Simulation summary

[DFT (r2SCAN)] 1.5×10²¹ cm⁻³ Pb-doped Si3Ge (P-4m2 host, Si-site dopant fraction 4.17%), ordered alloy, periodic array of neutral dopants, site beside 2 Si and 2 Ge, at the undoped r2SCAN lattice, a competing form, moved to the site beside 4 Si, site symmetry -42m (remark: not checked against measurements): total-energy difference relative to the preferred form with mm2 site symmetry = 0.12 eV, average first-shell distance around lead = 2.573 Å, Pb displacement from the substitutional site = 0.00 Å